Calculated properties

the gas-phase dissociative ionization e⁻ + SiF2(NEt2) → SiF(NEt2)⁺ + F + 2 e⁻ was studied in PBE0-D3(BJ)//ωB97X-D3(BJ) (remark: not checked against measurements), where its thermodynamic energy threshold E<sub>thr</sub> at 0 K equals 12.94 eV.
the polar dissociation of an isolated SiFBr<sub>2</sub> molecule to SiFBr⁺ and Br⁻ by electron impact was studied in CCSD(T)//ωB97X-D3(BJ) (remark: not checked against measurements), where its thermodynamic energy threshold E<sub>thr</sub> at 0 K equals 8.61 eV.